Computed values

Q: What does DFT (r2SCAN) give for olivine-type NaTbGeO4 (at 600 K)?
A: The lattice thermal conductivity is 2.2 W/(m K), the isotopically pure lattice thermal conductivity is 2.2 W/(m K), the lattice thermal conductivity in 100 nm grains is 1.9 W/(m K), the lattice thermal diffusivity is 0.81 mm²/s, the isochoric heat capacity is 2.75 MJ/(m³ K) and the heat capacity weighted anharmonic linewidth percent of frequency is 4.9.

Q: What does r²SCAN+rVV10 give for Bi3InTe6 (space group R3m, no. 160) (at 300 K)?
A: The lattice thermal conductivity is 0.74 W/(m K), the isotopically pure lattice thermal conductivity is 0.75 W/(m K), the lattice thermal conductivity in 100 nm grains is 0.62 W/(m K), the lattice thermal diffusivity is 0.62 mm²/s, the isochoric heat capacity is 1.20 MJ/(m³ K) and the heat capacity weighted anharmonic linewidth percent of frequency is 4.7.

Task: estimate the r²SCAN+rVV10 result for BaAgP (space group P63/mmc) (at 600 K).
Answer: lattice thermal conductivity (a) 2.0 W/(m K), lattice thermal conductivity (b) 2.0 W/(m K) and lattice thermal conductivity (c) 2.0 W/(m K)

Q: What does DFT (r2SCAN) give for MgO (at 600 K)?
A: The lattice thermal conductivity is 26 W/(m K), the isotopically pure lattice thermal conductivity is 27 W/(m K), the lattice thermal conductivity in 100 nm grains is 18 W/(m K), the lattice thermal diffusivity is 6.2 mm²/s, the isochoric heat capacity is 4.11 MJ/(m³ K) and the heat capacity weighted anharmonic linewidth percent of frequency is 2.0.